{"compound": "GeSc2Si", "space_group": "Pm", "method": "DFT-PBEsol", "average DOS within approximately ±0.4 eV of the Fermi level [states/eV per atom]": 0.519, "excess enthalpy over a mechanical mixture of Cmcm ScSi and Cmcm ScGe [meV per atom]": 7.132}